{"formula": "monoclinic HfO2", "sg": "P21/c", "case": "Y on Hf's site next to interstitial F, charge -2", "xc": "r²SCAN", "remark": "such values missed their lab check, which had only other elements", "initial-state Hf 4f binding-energy shift from the perfect crystal (one atom 2.8 Å from the defect's centre) [eV]": -0.36, "initial-state Hf 4f binding-energy shift from the perfect crystal (one atom 3.2 Å from the defect's centre) [eV]": -0.27}